DFT results

Q: What does r2SCAN give for the recoil ejection of H from the surface of β-Si3N4(0001) with 6.0 F and 6.0 NH per nm² (kick along the outward normal to the H atom, which has 1 H-N bond to the surface and lies 0.45 Å below the highest atom, 1.50 nm² cell at 0 K) (remark: not checked against measurements)?
A: The frozen-atom removal energy (to take neutral H far away with every atom frozen) is 5.02 eV.

Task: estimate the scalar-relativistic r2SCAN result for the H–W pair (neutral atoms, isolated) (lowest electronic state found, relative to the separate atoms) (remark: not checked against measurements).
Answer: interaction energy (0.07 Å apart) 8087.5 eV, interaction energy (0.1 Å apart) 4609.2 eV, interaction energy (0.125 Å apart) 3159.6 eV, interaction energy (0.15 Å apart) 2267.2 eV, interaction energy (0.2 Å apart) 1263.1 eV and interaction energy (0.25 Å apart) 765.1 eV

Task: estimate the r2SCAN result for an O atom (bonded to 2 Ga and 2 Zn; 3.71 Å from the defect) at an O vacancy (charge +2; the missing O was bonded to 4 Zn; nearest metals Zn at 2.2 Å, Zn at 2.6 Å, Zn at 3.0 Å, Ga at 3.1 Å and Zn at 3.2 Å) in amorphous Ga-Zn oxide (Ga:Zn = 1:2) (remark: such values missed their lab check; a learned potential made the glass).
Answer: quadrupole coupling C_Q of ¹⁷O 1.99 MHz and field-gradient asymmetry η 0.72

Q: What does PBE0-D3(BJ)//ωB97X-D3(BJ) give for e + W(CO)₃(N₂) → CO + W(CO)₂(N₂)+ + 2e (dissociative ionization, gas phase) (remark: not checked against measurements)?
A: The thermochemical threshold energy at 0 K is 10.30 eV.

Q: What does CCSD(T)//PBE0-D3(BJ) give for the gas-phase reaction TaCl5(PMe3) → TaCl5 + PMe3 (remark: not checked against measurements)?
A: The bond dissociation enthalpy at 298 K is 133.1 kJ/mol.

Task: estimate the ωB97X-D3(BJ) result for gaseous ZrCl4(NHMe2)⁺ (doublet, in loosely held pieces, cation of: tetrachloro(dimethylamine)zirconium).
Answer: Hirshfeld charge on the Zr atom 0.66 e, least positive Hirshfeld charge on one Cl atom -0.16 e, most positive Hirshfeld charge on one Cl atom -0.10 e, Hirshfeld spin population on the Zr atom 0.00, lowest Hirshfeld spin population on one Cl atom 0.00 and highest Hirshfeld spin population on one Cl atom 0.01

Task: estimate the harmonic transition-state theory on rev-vdW-DF2 result for the reaction Mo((CH3)3CN)2Cl2* + Al* → Mo((CH3)3CN)2Cl* + AlCl* on Mo(110) (remark: this method missed its lab check on barriers; the barrier may be far too high, as the path may not begin at the reactant's lowest pose; an earlier saddle may be higher).
Answer: log10 of the forward rate constant in s⁻¹ (200 °C, per site at unit coverages) 7.2, log10 of the forward rate constant in s⁻¹ (300 °C, per site at unit coverages) 8.2, log10 of the forward rate constant in s⁻¹ (400 °C, per site at unit coverages) 8.8 and log10 of the backward rate constant in s⁻¹ (300 °C, per site at unit coverages) 8.8

Q: What does transition-state theory on optB88-vdW//r2SCAN+rVV10 give for MoO2Cl2 adsorbed on a full inhibitor layer of (dimethylamino)trimethylsilane (bound by SiMe3(NMe2) → SiC4H12N* + CH3*; 0.9 per nm²) on unpassivated a-Al₂O₃ slab without adsorbates (1.11 nm² cell, gas at 10 Pa) (remark: not checked against measurements; one patch of a glass that a learned potential made; with estimated vibrations)?
A: The log10 of the equilibrium fractional coverage by the intact molecule, ignoring reactions (400 °C) is -2.0.